Calculated properties

isolated neutral P–W diatomic system, lowest electronic state found, spin-unrestricted
functional: scalar-relativistic CCSD(T)
remark: unlike r2SCAN's
net number of unpaired spins at a separation of 1.2 Å: 3
net number of unpaired spins at a separation of 1.3 Å: 3
net number of unpaired spins at a separation of 1.6 Å: 1